Calculated properties

Calculations on RhCo₃Ag₃Au (space group P-4m2) with PBEsol+DMFT yield a largest local d moment surviving at long times in the paramagnet of 1.799 Bohr magnetons and a highest instantaneous on-site magnetic moment of the d electrons of 1.933 Bohr magnetons.

With PBEsol+DMFT, we obtain for Hf2VS6 (space group R-3) (at 1 GPa) a largest local d moment surviving at long times in the paramagnet of 1.052 Bohr magnetons, a highest instantaneous on-site magnetic moment of the d electrons of 1.911 Bohr magnetons and a mass enhancement m*/m of 1.950.

With PBEsol+DMFT, we obtain for NbW₄S₉Te (space group R3m) a largest local d moment surviving at long times in the paramagnet of 0.200 Bohr magnetons, a highest instantaneous on-site magnetic moment of the d electrons of 1.689 Bohr magnetons and a mass enhancement m*/m of 1.099.

Calculations on Fe₂PtNi₃ (space group R-3m) with PBEsol+DMFT yield a largest local d moment surviving at long times in the paramagnet of 2.407 Bohr magnetons and a highest instantaneous on-site magnetic moment of the d electrons of 2.691 Bohr magnetons.

Calculations on Mn₂CoSn₃ (space group Cmmm) with PBEsol+DMFT yield a largest local d moment surviving at long times in the paramagnet of 2.423 Bohr magnetons and a highest instantaneous on-site magnetic moment of the d electrons of 2.871 Bohr magnetons.

Calculations on Rb₂CoF₄ (space group I4/mmm) (ε_[110] = +2%, uniaxial) with PBEsol+DMFT yield a largest local d moment surviving at long times in the paramagnet of 2.932 Bohr magnetons and a highest instantaneous on-site magnetic moment of the d electrons of 2.943 Bohr magnetons.

Calculations on W₂MoSiC₄ (space group P3m1) (P3m1 atomic arrangement with 10% mixed pairs) with PBEsol+DMFT yield a largest local d moment surviving at long times in the paramagnet of 0.289 Bohr magnetons, a highest instantaneous on-site magnetic moment of the d electrons of 1.762 Bohr magnetons and a mass enhancement m*/m of 1.086.

With PBEsol+DMFT, we obtain for Fe₅Co₄Ni (space group P4/m) ([100], [001] shear strain component = +3%) a largest local d moment surviving at long times in the paramagnet of 2.309 Bohr magnetons and a highest instantaneous on-site magnetic moment of the d electrons of 2.612 Bohr magnetons.

Calculations on Co₅Ni₃Cu₂ (space group Amm2) with PBEsol+DMFT yield a largest local d moment surviving at long times in the paramagnet of 1.024 Bohr magnetons, a highest instantaneous on-site magnetic moment of the d electrons of 1.647 Bohr magnetons and a mass enhancement m*/m of 2.417.

With PBEsol+DMFT, we obtain for VSCl (space group C2/m) (ε_[010] = -2.4%, uniaxial) a largest local d moment surviving at long times in the paramagnet of 0.643 Bohr magnetons, a highest instantaneous on-site magnetic moment of the d electrons of 1.881 Bohr magnetons and a mass enhancement m*/m of 1.805.

With PBEsol+DMFT, we obtain for FeCo₅Li₂ (space group I4/mmm) (in the unit cell of FeCo₅Zn₂) a largest local d moment surviving at long times in the paramagnet of 1.945 Bohr magnetons and a highest instantaneous on-site magnetic moment of the d electrons of 2.411 Bohr magnetons.

With PBEsol+DMFT, we obtain for Mn₄GaSi₃ (space group R3) a largest local d moment surviving at long times in the paramagnet of 1.264 Bohr magnetons, a highest instantaneous on-site magnetic moment of the d electrons of 2.263 Bohr magnetons and a mass enhancement m*/m of 2.634.

With PBEsol+DMFT, we obtain for CrPt (space group P4/mmm) (-3% axial strain along [001] at fixed cross-section) a largest local d moment surviving at long times in the paramagnet of 1.747 Bohr magnetons, a highest instantaneous on-site magnetic moment of the d electrons of 2.651 Bohr magnetons and a mass enhancement m*/m of 3.250.

With PBEsol+DMFT, we obtain for Co₃CuNi₄ (space group P4/mmm) a largest local d moment surviving at long times in the paramagnet of 1.112 Bohr magnetons, a highest instantaneous on-site magnetic moment of the d electrons of 1.698 Bohr magnetons and a mass enhancement m*/m of 2.558.

With PBEsol+DMFT, we obtain for FeAl₅ (space group P-62m) a largest local d moment surviving at long times in the paramagnet of 0.302 Bohr magnetons, a highest instantaneous on-site magnetic moment of the d electrons of 1.746 Bohr magnetons and a mass enhancement m*/m of 1.237.

With PBEsol+DMFT, we obtain for NiAl2 (space group Fm-3m) (on the lattice of PdAl2) a largest local d moment surviving at long times in the paramagnet of 0.025 Bohr magnetons, a highest instantaneous on-site magnetic moment of the d electrons of 0.950 Bohr magnetons and a mass enhancement m*/m of 1.088.